DFT results

## ZnCu6O8 (#225), neutral O vacancy defect (Vac_{O}), under oxygen-rich conditions
r2SCAN results
defect formation enthalpy ΔH_f: 2.01 eV

## orthorhombic-I HfO2, Hf vacancy defect (Vac_{Hf}), at the allowed chemical potentials that minimize its formation energy
r2SCAN with HSE06 band edges results
defect formation energy of the -3 charge state for E_F at the valence band edge: 12.20 eV
defect formation energy of the -4 charge state for E_F at the valence band edge: 14.30 eV

## YBO2Se (#36), neutral Se vacancy defect (Vac_{Se}), under selenium-rich conditions
r2SCAN results
defect formation enthalpy ΔH_f: 4.95 eV

## Cu2Er2O5 (#33), (001) slab, a half-occupied layer of O termination above Cu, from the bulk band edges
r2SCAN results
remark: 4f levels left out
ionization potential: 5.82 eV